With r2SCAN+rVV10, we obtain for Mn$_3$TiO$_6$ (R3, no. 146) a net magnetic moment μ of 0.00 Bohr magnetons per atom.
With r2SCAN meta-GGA, we obtain for Pd$_3$PbBiS$_2$ (R$\bar{3}$m, no. 166) a ΔH$_f$ of -0.41 eV per atom.
With r2SCAN+U, we obtain for CsCrF$_5$ (Immm, no. 71) a ΔH$_f$ of -2.85 eV per atom.
Calculations on CoBe (Pm$\bar{3}$m, no. 221) with r2SCAN meta-GGA yield a largest local moment of 0.51 Bohr magnetons, a μ_0M_s of 0.31 T and an abs(P(E$_F$)) of 64 %.
Calculations on NO3Br (P21/m) with r2SCAN+D4 yield a density of 2.77 g/cm^3 and a decomposition energy (negative if stable) of 69 meV per atom.
Calculations on CuGaSi$_2$P$_4$ (I$\bar{4}$, no. 82) with r2SCAN+rVV10 yield an average volume per atom of 18.2 Å³ per atom.
Calculations on MnTaO$_3$F (P2$_1$, no. 4) with r2SCAN+U yield a largest local moment of 4.15 Bohr magnetons, a μ_0M_s of 0.00 T and an energetic preference for ferromagnetism over the lowest-lying alternative ordering of -15 meV per magnetic atom.
Calculations on ReP$_2$O$_7$ (R$\bar{3}$, no. 148) with r2SCANh yield a calculated direct band gap of 3.20 eV and a density of 4.39 g/cm^3.
With r2SCAN meta-GGA, we obtain for ThAgPO (P4/nmm, no. 129) a density of 9.20 g/cm^3, a decomposition energy (negative if stable) of -13 meV per atom and a cohesive energy of 5.83 eV per atom.
Calculations on BiOsSe (P21/c) with HSE06 hybrid DFT yield a calculated direct band gap of 1.44 eV.
With r2SCAN meta-GGA, we obtain for Li2ClF (P4/mmm) a net magnetic moment μ of 0.00 Bohr magnetons per atom.
Calculations on Mn$_3$SiN$_4$ (P2$_1$, no. 4) with r2SCAN meta-GGA yield a density of 4.93 g/cm^3, a decomposition energy (negative if stable) of 90 meV per atom, a cohesive energy of 4.91 eV per atom and a total density of states (TDOS) at E$_F$ of 0.14 per eV per atom.
With r2SCAN+rVV10, we obtain for Ag2SnCl6 (P-31c) a ΔH$_f$ of -0.98 eV per atom.
With HSE06 hybrid DFT, we obtain for Sr$_3$YbLu$_8$O$_{16}$ (Pm, no. 6) a ΔH$_f$ of -3.42 eV per atom.
With a test of r2SCAN+U's magnetic order (no splitting calculated), we obtain for cubic Cs$_2$AgFeCl$_6$ a mean AM spin splitting at the HSE06 level of 0.000 eV.
As measured, LaCoO3 (perovskite, R-3c) has a band gap of 0.8 eV (approximate value). With r2SCANh, we obtain for LaCoO$_3$ (P$\bar{1}$, no. 2) a r2SCANh band gap of 1.77 eV and a minimum direct gap minus fundamental gap from r2SCANh of 0.16 eV.
In experiments on CuS (hexagonal, P63/mmc), the formation enthalpy is -0.275 eV/atom. Calculations on CuS (Pa$\bar{3}$, no. 205) with GGA-PBE yield a ΔH$_f$ of -0.09 eV per atom.
Calculations on chalcopyrite AgInS$_2$ (I$\bar{4}$2d, no. 122) with GGA-PBE yield a net magnetic moment μ of 0.00 Bohr magnetons per atom.
With r2SCAN meta-GGA, we obtain for Pa$_2$Rh$_2$Sn (P4/mbm, no. 127) a ΔH$_f$ of -0.85 eV per atom.
With r2SCAN meta-GGA, we obtain for HfNbCo$_2$ (Fm$\bar{3}$m, no. 225) a ΔH$_f$ of -0.24 eV per atom.
With GGA-PBE, we obtain for Li$_4$Ni$_5$Al$_{11}$ (I4/m, no. 87) a density of 3.98 g/cm^3, a decomposition energy (negative if stable) of 43 meV per atom, a cohesive energy of 3.81 eV per atom and a total density of states (TDOS) at E$_F$ of 0.18 per eV per atom.
With r2SCAN meta-GGA, we obtain for Zr$_5$Sn$_3$H (P6$_3$/mcm, no. 193) an average volume per atom of 20.1 Å³ per atom.
Calculations on Ge$_3$As$_4$O$_{12}$ (P$\bar{4}$3m, no. 215) with GGA-PBE yield a net magnetic moment μ of 0.00 Bohr magnetons per atom.
Calculations on K$_2$Te$_5$ (C2/m, no. 12) with r2SCAN+rVV10 yield a bulk modulus B of 20 GPa.
Calculations on TlFeCl$_3$ (Cmmm, no. 65) with r2SCAN+U+rVV10 yield a net magnetic moment μ of 0.00 Bohr magnetons per atom.
Calculations on Mo$_5$B$_2$P (I4/mcm, no. 140) with r2SCAN meta-GGA yield a net magnetic moment μ of 0.00 Bohr magnetons per atom.
Calculations on K$_2$OsTaO$_6$ (R$\bar{3}$m, no. 166) with r2SCAN+rVV10 yield a largest local moment of 0.98 Bohr magnetons, a μ_0M_s of 0.00 T and an energetic preference for ferromagnetism over the lowest-lying alternative ordering of -222 meV per magnetic atom.
Calculations on Cr(OH)F2·H2O (Cc) with r2SCAN+U+rVV10 yield a net magnetic moment μ of 0.00 Bohr magnetons per atom.
With HSEsol, we obtain for NaTl$_3$Te$_4$ (I422, no. 97) a net magnetic moment μ of 0.00 Bohr magnetons per atom.
Calculations on SrCuScSe$_3$ (Cmcm, no. 63) with HSE06 hybrid DFT yield a calculated VBM–CBM gap of 1.53 eV.
Calculations on CaGe2O5 (P-1) with r2SCAN meta-GGA yield an electronic contribution to the dielectric constant from r2SCAN of 3.54.
With r2SCAN+U, we obtain for Cr$_2$F$_5$ (Cmmm, no. 65) a density of 1.34 g/cm^3 and a decomposition energy (negative if stable) of 69 meV per atom.